formula; space group; functional; remark; energy of mixing ΔE_mix (reference states: SrF2 and SrCl2, both in space group Fm-3m) [meV/atom]
Sr2ClF3; No. 224; PET-OMAD-S (machine-learned potential); doubtful: the cell and its end members may not have kept one structure; 196.4